Calculated properties

| crystal | theory | remark | result |
|---|---|---|---|
| interstitial H in a non-crystalline In-Ga-Zn mixed oxide (In:Ga:Zn = 5:1:3 by moles of metal) | HISS | a learned potential made the glass; the activation energy is too high, to judge by measurements | σ_Em,LR over samples, from the deepest site, q = +1 0.09 eV |
| an O vacancy in amorphous Ga-Zn oxide (Ga:Zn = 5:1) | DD-PBE0 | a learned potential made the glass; not checked against measurements | σ_Em,LR over samples, from the deepest site, q = +2 0.25 eV |
| oxygen vacancy in amorphous indium–gallium–zinc oxide (In:Ga:Zn atomic ratio 3:1:1) | DFT-HSE06 | a learned potential made the glass; not checked against measurements | σ_Em,LR over samples, from the deepest site, q = +2 0.36 eV |
| an O vacancy in amorphous In-Zn oxide (In:Zn = 1:3) | HSE06 (relaxed in HSE06) | a learned potential made the glass; not checked against measurements | σ_Em,LR over samples, from the deepest site, q = +2 0.23 eV |
| hydrogen interstitial (H_i) in amorphous In-Ga oxide with In:Ga = 1:5 | DFT-r2SCAN | a learned potential made the glass; the activation energy is too high, to judge by measurements | σ_Em,LR over samples, from the deepest site, q = +1 0.14 eV |
| interstitial H in amorphous In-Zn oxide (In:Zn = 5:1) | DFT-HSE06 | a learned potential made the glass; the activation energy is too high, to judge by measurements | σ_Em,LR over samples, from the deepest site, q = +1 0.14 eV |
| hydrogen interstitial (H_i) in amorphous In-Zn oxide with In:Zn = 1:5 | HISS | a learned potential made the glass; the activation energy is too high, to judge by measurements | σ_Em,LR over samples, from the deepest site, q = +1 0.14 eV |
| oxygen vacancy in amorphous indium–gallium–zinc oxide (In:Ga:Zn atomic ratio 1:1:2) | DD-PBE0 | a learned potential made the glass; not checked against measurements | σ_Em,LR over samples, from the deepest site, q = +2 0.18 eV |